Formula; Case; Functional; Remark; Result
bare Cu(111); "Cl atom (bonded to Ta, and to Cu of the surface; one of 4 alike) of intact adsorbed TaCl5, coverage 1.14 per nm²"; r2SCAN+rVV10; -; "Cl–Ta bond length 2.42 Å; bond length between adsorbate Cl and surface Cu 2.42 Å; height above the topmost non-hydrogen atom of the adsorbate-free surface 2.4 Å"
Ir(111)-(2×2)-O (θ = 1/4, fcc sites); "Cl atom (in Cl4Ta; bonded to Ta) of reacted TaCl5 (split into Cl4Ta (on Ir and O) and Cl (on Ir)), surface coverage 0.98 nm⁻²"; r2SCAN+rVV10; other products may be lower; "Cl–Ta bond length 2.30 Å; height above the topmost non-hydrogen atom of the adsorbate-free surface 3.3 Å"
amorphous InGaZnO₄ bearing 6.9 OH groups per square nanometer; Cl atom (bonded to Ta, and to In of the surface) of intact adsorbed TaCl5, surface coverage 0.86 nm⁻²; r2SCAN+rVV10; "one small patch, and a learned potential made the glass; the surface is metastable, as it has a lower form; at best metastable, as a reacted form is lower; a bond of the surface opens"; "Cl–Ta bond length 2.56 Å; bond length between adsorbate Cl and surface In 2.59 Å; height above the topmost non-hydrogen atom of the adsorbate-free surface 0.9 Å"
bare cubic TaN(100), distorted; Cl atom (bonded to Ta of the surface) of reacted SiH2Cl2 (split into ClH2Si (on Ta) and Cl (on Ta)), coverage 0.65 per nm²; r2SCAN+rVV10; "the thin slab distorts; the surface is metastable, as it has a lower form; other products may be lower"; "bond length between adsorbate Cl and surface Ta 2.40 Å; height above the topmost non-hydrogen atom of the adsorbate-free surface 1.8 Å"